rhombohedral Ba$_{3}$W$_{2}$O$_{9}$(01$\bar{1}$2)/cubic HfO$_{2}$(110) by r²SCAN+rVV10 -> work of interfacial separation 0.905 J/m², shortest nearest-neighbor distance across the interface 2.13 Å, potential step due to the interface dipole -0.439 eV